{"compound": "CaNiO2", "space_group": "P4/mmm", "system": "at 12 GPa", "method": "PBEsol+DMFT", "maximum long-time d-shell magnetic moment in the paramagnetic phase [Bohr magnetons]": 1.218, "maximum equal-time d-shell moment [Bohr magnetons]": 1.546, "quasi-particle mass in units of the bare band mass": 7.721}
{"compound": "Cu5GaAl4", "space_group": "P4/mmm", "method": "WC", "remark": "doubtful", "density of electronic states g(E) within roughly 0.2 eV on either side of the Fermi level [states/eV per atom]": 0.241}